{"compound": "orthorhombic AuCuZn2", "space_group": "Pmmn", "method": "vdW-DF3-opt1", "density of states within about 0.2 eV of the Fermi energy [states/eV per atom]": 0.294}
{"compound": "bcc Fe", "space_group": "Im-3m", "experimental value": "C12 134.6 GPa (α, bcc, single crystal, 300 K), C44 116 GPa (α, 298 K), ordered moment 2.175 μB (α, for Fe, 300 K, spin moment), Poisson's ratio 0.28 (α, bcc), longitudinal speed of sound 5.85 km/s (plate (bulk) velocity), transverse speed of sound 3226 m/s (bcc, polycrystal)", "method": "r2SCAN", "second-order elastic constant C12 [GPa]": 162.1, "second-order elastic constant C44 [GPa]": 101.1, "maximum atom-resolved spin moment [μ_B]": 2.716, "ν_H": 0.340, "polycrystalline P-wave velocity [km/s]": 5.896, "transverse wave speed c_T in a polycrystalline solid [km/s]": 2.903}